Calculated properties

ordered InTe0.25Se0.5S0.25, atomically thin sheet; DFT-r2SCAN; mixing enthalpy ΔH_mix with respect to In4Se3S and In4Te3S in the same 2D structure 1.155 meV atom⁻¹
In8Te5SeS2, sheet; PET-MAD-S 1.6 (machine-learned potential); mixing enthalpy ΔH_mix with respect to In4Se3S and In4Te3S in the same 2D structure 0.331 meV atom⁻¹